Calculated properties

| Compound | Space group | Case | Theory | Remark | Result | expt. |
|---|---|---|---|---|---|---|
| Bi2S2BrCl | #25 | - | vdW-DF3-opt2 | - | enthalpy of formation -0.63 eV atom⁻¹ | - |
| LuNaRb2F6 | #14 | - | DFT-HSE06 | - | calculated smallest direct band-gap energy Eg,dir 8.46 eV; ρ_calc 4.57 g/cc | - |
| HgLiCsS2 | #119 | - | DFT-r2SCAN | - | enthalpy of formation -1.05 eV atom⁻¹ | - |
| zinc-blende ZnS | - | - | G0W0 with the Wannier-Mott model (from r2SCAN) | with the Wannier-Mott model standing in for that equation | calculated optical gap E_opt from G_0W_0 plus the Bethe-Salpeter equation 3.68 eV | band gap = 3.8 eV (sphalerite, p-type) |
| NaBa2O | Cmme | - | DFT-r2SCAN | - | ρ_calc 2.87 g/cc; energy relative to competing phases -32 meV/atom; cohesive energy Ec 3.42 eV atom⁻¹; density of states at the Fermi energy 0.50 per eV per atom | - |
| ZnMg2N2 | #11 | - | r2SCANh | - | enthalpy of formation -0.57 eV atom⁻¹ | - |
| Bi2Ca4Se2S5 | #166 | - | DFT-r2SCAN | - | enthalpy of formation -1.67 eV atom⁻¹ | - |
| CoW4B | #97 | - | DFT-r2SCAN | - | calculated E_gap 0.00 eV | - |
| NdSBr | P21/c | - | DFT-PBE | - | enthalpy of formation -2.02 eV atom⁻¹ | - |
| Rb3SbBrCl5 | #1 | no spin | r2SCAN+rVV10 | - | enthalpy of formation -1.76 eV atom⁻¹ | - |
| MgB2C2 | #64 | - | diffusion Monte Carlo on cohesion (with LDA's fixed nodes, against r2SCAN) | - | cohesive energy correction ΔE_coh from diffusion quantum Monte Carlo -0.10 eV atom⁻¹ | - |
| La3Te2I5 | #11 | - | r2SCAN+D4 | - | enthalpy of formation -1.79 eV atom⁻¹ | - |
| TlLi5O3 | #156 | - | r2SCANh | - | total magnetic moment per atom 0.00 Bohr magnetons per atom | - |
| PtCo2 | #15 | - | DFT-r2SCAN | - | atomic volume 12.5 Å³ per atom | - |
| ZnCo2MnO4 | Pm | - | r2SCAN+U+rVV10 | - | total magnetic moment per atom 0.12 Bohr magnetons per atom | - |
| Rb2NaRhCl6 | Fm-3m | - | DFT-PBE | - | ρ_calc 3.11 g/cc; energy relative to competing phases -10 meV/atom; cohesive energy Ec 3.14 eV atom⁻¹ | - |